Calculations on a C atom (bonded to 3 H and C; one of 8 alike) of intact adsorbed Hf(OiPr)4 on amorphous SiO2 with 4.1 OH per nm² (coverage 0.34 per nm²) with PBEsol ΔSCF on r2SCAN+rVV10 geometries (remark: not checked against measurements; one small patch, and a learned potential made the glass; the surface is metastable, as it has a lower form; at best metastable, as a reacted form is lower) yield a core-level C 1s binding-energy shift (relative to C bonded to 3 H and C in gaseous Hf(OiPr)4) of -0.23 eV.
With r2SCAN ΔSCF on r2SCAN+rVV10 geometries, we obtain for a C atom (in a molecule with no bond to the surface; bonded to 3 H and S) of intact adsorbed MeSO3H on a-HfO2 functionalized with OH at 6.7 groups/nm² (coverage 0.84 per nm²) (remark: not checked against measurements; one small patch, and a learned potential made the glass; at best metastable, as a reacted form is lower) an EB(C 1s) − EB(C 1s, C bonded to 3 H and S in gas-phase MeSO3H) of -1.82 eV, an initial-state part of the C 1s shift (relative to C bonded to 3 H and S in gaseous MeSO3H) of -0.60 eV and a final-state (screening) part of the C 1s shift (relative to C bonded to 3 H and S in gaseous MeSO3H) of -1.22 eV.